Calculations on ScNbW4 in F-43m (cell parameters taken from ScZrW4) with PBEsol yield an electron-phonon coupling constant λ of 0.206 and an electrons' mean free path at 300 K of 16.11 nm.

Calculations on TaWMo2As4 in Pmm2 (cell parameters taken from TaWMo2P4) with r2SCAN yield an electron-phonon coupling constant λ of 0.265 and an electrons' mean free path at 300 K of 8.641 nm.

With PBEsol, we obtain for AgAl7 in C2/m (cell parameters taken from CuAl7) an electron-phonon coupling constant λ of 0.373 and an electrons' mean free path at 300 K of 15.09 nm.

With r2SCAN, we obtain for RhAl in P2/m an electron-phonon coupling constant λ of 0.398 and an electrons' mean free path at 300 K of 7.025 nm.

Calculations on ZrNbMoCu in F-43m (cell parameters taken from ZrNbMoIr) with PBEsol yield an electron-phonon coupling constant λ of 0.563 and an electrons' mean free path at 300 K of 3.562 nm.

With PBEsol, we obtain for MoAl7 in P2/m (remark: doubtful) an electron-phonon coupling constant λ of 0.932.

Calculations on NbRuMo4 in Cmmm with r2SCAN yield an electron-phonon coupling constant λ of 0.791 and an electrons' mean free path at 300 K of 3.926 nm.

Calculations on Ti2C in Pnnm (on the lattice of Sc2C) with r2SCAN yield an electron-phonon coupling constant λ of 0.724 and an electrons' mean free path at 300 K of 1.662 nm.

With PBEsol, we obtain for WAl in Fd-3m (remark: doubtful: two programs disagree under PBEsol) an electron-phonon coupling constant λ of 0.271.

With r2SCAN, we obtain for Ta2AuZn in Cmm2 an electron-phonon coupling constant λ of 0.648 and an electrons' mean free path at 300 K of 5.357 nm.

Calculations on Li2AgAl in F-43m with PBEsol yield an electron-phonon coupling constant λ of 0.345 and an electrons' mean free path at 300 K of 14.01 nm.

With r2SCAN, we obtain for SrBa in Pm-3m an electron-phonon coupling constant λ of 0.220 and an electrons' mean free path at 300 K of 10.88 nm.

Calculations on LaGaZn in C2/m with r2SCAN yield an electron-phonon coupling constant λ of 0.298 and an electrons' mean free path at 300 K of 7.344 nm.

With PBEsol, we obtain for PtIr in Pmmn an electron-phonon coupling constant λ of 0.354 and an electrons' mean free path at 300 K of 7.308 nm.

With r2SCAN, we obtain for Ta3Ir2NiZnAl2 in Amm2 (remark: doubtful) an electron-phonon coupling constant λ of 0.770.

With r2SCAN, we obtain for PtPd in Pmmn an electron-phonon coupling constant λ of 0.423 and an electrons' mean free path at 300 K of 6.049 nm.

With r2SCAN, we obtain for WNi2 in Immm an electron-phonon coupling constant λ of 0.335 and an electrons' mean free path at 300 K of 6.578 nm.

With PBEsol, we obtain for PdAg3 in Pm-3m an electron-phonon coupling constant λ of 0.096 and an electrons' mean free path at 300 K of 51.22 nm.

Calculations on VW in Amm2 (on the lattice of TiW) with r2SCAN yield an electron-phonon coupling constant λ of 0.697 and an electrons' mean free path at 300 K of 4.117 nm.

With PBEsol, we obtain for TiMo5 in C2/m an electron-phonon coupling constant λ of 0.272 and an electrons' mean free path at 300 K of 13.96 nm.

With r2SCAN, we obtain for Nb6MoPt in Pm-3 an electron-phonon coupling constant λ of 0.784 and an electrons' mean free path at 300 K of 2.237 nm.

With r2SCAN, we obtain for NbRh7 in Fm-3m an electron-phonon coupling constant λ of 0.394 and an electrons' mean free path at 300 K of 7.076 nm.

Calculations on Ti2CGe MAX phase ((10-10) plane strained biaxially by +0.5%) with r2SCAN yield an electron-phonon coupling constant λ of 0.370 and an electrons' mean free path at 300 K of 7.226 nm.

With PBEsol, we obtain for Ti2InB2 in Cmmm an electron-phonon coupling constant λ of 0.281 and an electrons' mean free path at 300 K of 9.080 nm.